DFT results

tetragonal palladium calcium selenide Pd5CaSe [P4/mmm], substitutional Al impurity at the Ca site (Al_{Ca}), 1 out of 4 | GGA-PBEsol | substitution energy: -0.39 eV
MgCu2-type CaAl2, substitutional Zn impurity at the Al site (Zn_{Al}), 1 out of 16 | MACE-MPA-0 (machine-learned potential) | substitution energy: 0.05 eV
cubic K3SbTe4 [I-43m], substitutional As impurity at the Te site (As_{Te}), 1 out of 16 | LDA (remark: doubtful: it includes the strain energy of another functional's geometry) | substitution energy: 1.62 eV
orthorhombic cobalt nickel silicide CoNi3Si8 [Cmmm], substitutional Fe impurity at the Ni site (Fe_{Ni}) (site 1 of 2), 1 out of 6 | SevenNet-l3i5 (machine-learned potential) | substitution energy: -0.69 eV
NbTi3C4 [R-3m], Cl substituting for C (next to 6 Ti), 1 in 16 | LDA (remark: doubtful: it includes the strain energy of another functional's geometry) | substitution energy: 0.14 eV
cubic Ge3N4 (germanium(IV) nitride) [I-43d], substitutional Hf impurity at the Ge site (Hf_{Ge}), 1 out of 12 | GGA-PBEsol | substitution energy: -2.80 eV
GeSi5 [P-1], As substituting for Ge, 1 in 4 | GGA-PBEsol (remark: doubtful: it includes the strain energy of another functional's geometry) | substitution energy: 0.28 eV
monoclinic Ge7Si3 [Cm], substitutional As impurity at the Ge site (As_{Ge}) (site 1 of 7), 1 out of 21 | LDA | substitution energy: 0.63 eV
Mg4TeSe3 [R3m], As substituting for Se (site 1 of 3), under -3% of biaxial strain in the (0001) plane (on the ordered crystal's own axes), 1 in 12 | GGA-PBE | substitution energy: 2.58 eV
hexagonal molybdenum tungsten sulfide MoWS4 [P-6m2], substitutional Nb impurity at the W site (Nb_{W}), +1.6% (0001) epitaxial strain, dopant fraction 1/4 | PET-OMat-S (machine-learned potential) (remark: doubtful: it includes the strain energy of another functional's geometry) | substitution energy: -0.78 eV
orthorhombic magnesium indium aluminum oxide MgInAlO4 [Imma], substitutional Ge impurity at the Al site (Ge_{Al}), 1 out of 4 | AM05 (remark: doubtful: it includes the strain energy of another functional's geometry) | substitution energy: 4.80 eV
Zn6S5Se [P3m1], B substitutional on Zn (site 2 of 6), 1 in 18 | SevenNet-l3i5 (machine-learned potential) | substitution energy: 2.12 eV
rhombohedral Ge2Si5 [R3m], substitutional Ga impurity at the Si site (Ga_{Si}) (site 3 of 10), 1 out of 30 | SevenNet-l3i5 (machine-learned potential) | substitution energy: 0.16 eV
trigonal SbNbS4 [P3m1], substitutional Zr impurity at the Nb site (Zr_{Nb}), 1 out of 4 | LDA (remark: doubtful: it includes the strain energy of another functional's geometry) | substitution energy: -1.66 eV
germanium-III, substitutional Si impurity (Si_{Ge}) (site 1 of 2), 1 out of 24 | GGA-PBE (remark: doubtful) | substitution energy: 0.24 eV
hexagonal niobium tungsten sulfide NbWS4 [P-6m2], substitutional Sb impurity at the S site (Sb_{S}) (next to 3 W), 1 out of 16 | PBE+D3(BJ) | substitution energy: 2.48 eV